Calculated properties

Within HSE06, a N-for-O substitution in SrSiO3 in P-1, #2 (site 2i at 0.44 0.69 0.86) is found to have a transition level above valence band (+1/0) of 0.50 eV, a transition level below conduction band (+1/0) of 5.69 eV, a transition level above valence band (0/-1) of 2.46 eV and a transition level below conduction band (0/-1) of 3.73 eV.
Within HSE06, an interstitial H atom in MgZnSe2 in Pna2_1, #33 is found to have a transition level above valence band (+1/-1) of 1.81 eV and a transition level below conduction band (+1/-1) of 1.31 eV.
A N-for-O substitution in LaCuOSe in P4/nmm, #129 was studied in DD-RSH-CAM, where its transition level above valence band (0/-1) equals 0.04 eV and its transition level below conduction band (0/-1) equals 3.26 eV.
Within r2SCAN with HSE06 band edges, P on S's site in FeAsS in P21/c is found to have a transition level above valence band (0/-1) of 0.55 eV and a transition level below conduction band (0/-1) of 0.73 eV.
Within r2SCAN with HSE06 band edges, interstitial Ta in AlTaO4 in C2/m is found to have a transition level above valence band (+5/+4) of 2.29 eV, a transition level below conduction band (+5/+4) of 3.45 eV, a transition level above valence band (+4/+3) of 2.92 eV, a transition level below conduction band (+4/+3) of 2.82 eV, a transition level above valence band (+3/+2) of 3.80 eV and a transition level below conduction band (+3/+2) of 1.94 eV.
Within r2SCAN with HSE06 band edges, a Eu-for-Sc substitution in calcite-type ScBO3 is found to have a transition level above valence band (+1/0) of 1.08 eV, a transition level below conduction band (+1/0) of 5.22 eV, a transition level above valence band (0/-1) of 4.27 eV and a transition level below conduction band (0/-1) of 2.03 eV.
Within r2SCAN, a defect pair of a La-for-Ca substitution and an O-for-F substitution in fluorite CaF2 (remark: the host may rearrange around La_Ca–O_F(-2)) is found to have a transition level above valence band (0/-2) of 8.11 eV.
Interstitial P in CuAu-ordered InGaP2 in P-4m2 was studied in r2SCAN with HSE06 band edges, where its transition level above valence band (+1/0) equals 0.87 eV, its transition level below conduction band (+1/0) equals 0.88 eV, its transition level above valence band (0/-1) equals 1.16 eV and its transition level below conduction band (0/-1) equals 0.59 eV.
Within PBE0, a defect pair of a Ca-for-Zr substitution and a Ti-for-Zr substitution in m-ZrO2 (remark: the host may rearrange around Ca_Zr–Ti_Zr(0)) is found to have a transition level above valence band (0/-2) of 1.72 eV.
A Cr-for-Sc substitution in ScAl7N8 in Cm, #8 was studied in HSE06, where its transition level above valence band (+2/+1) equals 0.47 eV, its transition level below conduction band (+2/+1) equals 4.91 eV, its transition level above valence band (+1/0) equals 2.84 eV, its transition level below conduction band (+1/0) equals 2.54 eV, its transition level above valence band (0/-1) equals 3.87 eV and its transition level below conduction band (0/-1) equals 1.51 eV.
Within HSE06, a defect pair of a Mg-for-Hf substitution and a Sr-for-Hf substitution in m-HfO2 (remark: the host may rearrange around Mg_Hf–Sr_Hf(+1); a lower state of Mg_Hf–Sr_Hf(+1) may be missing; the host may rearrange around Mg_Hf–Sr_Hf(0)) is found to have a transition level above valence band (+1/0) of 0.69 eV and a transition level below conduction band (+1/0) of 5.00 eV.
Within HSE06, a F-for-S substitution in perovskite BaZrS3 in Pnma, #62 (site 4c at 0.5 0.25 0.56) is found to have a transition level above valence band (+1/0) of 1.81 eV and a transition level below conduction band (+1/0) of 0.00 eV.